DFT results

Compound & Symmetry & Case & Theory & Remark & Spin-up minus spin-down p occupation in the atom's PAW sphere [electrons] \\
\hline
α-Al2O3 & R-3c & Na on Al's site, charge +1, spin 3/2, about C3 symmetry, nucleus: O with 3 Al at 1.86 to 1.96 Å and 1 Na at 2.12 Å, with the most spin, mean of 3 alike & HSE06 & the ground state is unsure & 0.524 \\
wurtzite AlN & P63mc & Hf on Al's site next to Li on Al's site, charge 0, spin 1/2, about C1 symmetry, nucleus: N with 4 Al at 1.88 to 1.90 Å, 2.89 Å from the atom with the most spin & HSE06 & - & 0.036 \\
monoclinic HfO$_{2}$ & - & complex of Ta at the Hf position and Ba at the Hf position, charge 0, spin 1/2, about C1 symmetry, nucleus: O with 3 Hf at 2.05 to 2.12 Å, 2.67 Å from the atom with the most spin & HSE06 & this charge is never the stable one & 0.019 \\